Simulation summary

compound; space group; system; functional; remark; result
W₃Ag; Cmmm, no. 65; (010) slab, 4.4 Å thick layer; DFT (PBEsol); -; "mean distance to the nearest neighbour 2.599 Å; distance between the film's outermost nuclei 2.474 Å; shortest distance between two atoms 2.465 Å"
PdSe; P6₃/mmc, no. 194; -; r2SCAN meta-GGA; -; formation energy -0.30 eV per atom
ordered Sn₀.₂₅Ge₀.₇₅Te; Cm, no. 8; neutral tellurium vacancy defect (Vac_{Te}) (site 2 of 3), periodic cell with 24 atoms; DFT (PBEsol); -; "mean outward shift of the defect site's first shell of neighbours -0.592 Å; largest shift of a host atom 3.152 Å"
NbP; I41md; (110) surface, 8.2 Å film; DFT (PBEsol); -; work function 4.00 eV
Sc₄Au₄Sn₃Ge; P4̄3m, no. 215; -; r2SCAN meta-GGA; -; volume 21.9 Å³ per atom
HfTiSSe₃; P3m1, no. 156; -; vdW-DF-cx; -; density of states within about 0.4 eV of the Fermi level 0.219 states/eV per atom
CaCd₂P₂; P3̄m1, no. 164; (112̄0) slab, 6.5 Å thick layer; DFT (PBE); -; ionization energy 4.50 eV
NiAs₂; -; (111) slab, ~10 Å thick, outermost As replaced by Bi; DFT (PBEsol); -; density of states within about 0.2 eV of the Fermi level 0.658 states/eV per atom
ZnO; F4̄3m, no. 216; aluminum dopant on a zinc site (Al_{Zn}), 1/16 substitution; DFT (PBEsol); -; "lattice constant a 4.556 Å; mean distance from the doped site to its 4 nearest neighbours 1.800 Å; change in volume per atom -0.155 %"
BiSbS₃; Pnma, no. 62; 2D slab, number of layers: 2; HSE06@PBE; -; calculated band gap 1.94 eV
HgTe; P3₂21, no. 154; +2.25% biaxial strain in the (0001) plane; DFT (PBEsol); -; "lattice constant a 4.613 Å; lattice constant c 9.980 Å"
WGeSi; I4mm, no. 107; -; DFT (PBE); doubtful: it includes the strain energy of another functional's geometry; formation energy -0.10 eV per atom